Computed values

unpassivated germanium (100) in the p(2×2) tilted-dimer structure, surface Ge atom (bonded to 3 Ge, and to Se of the adsorbate; 0.4 Å below the adsorbate-free surface's top heavy atom) beside reacted H2Se (split into HSe (on Ge) and H (on Ge)), surface coverage 0.78 nm⁻² by r²SCAN+rVV10 (remark: other products may be lower) -> shortest Ge–Ge bond 2.46 Å, longest Ge–Ge bond 2.59 Å, substrate–adsorbate bond distance d(Ge–Se) 2.39 Å